First-principles data

crystal  symmetry  system  functional  remark  work function φ [eV]
(100) Au3InGaSb surface  No. 11  7.7 Å film  r²SCAN+D3(BJ)  doubtful  4.39
(101) TaIr2 surface  No. 141  7.7 Å film  PBEsol  -  4.60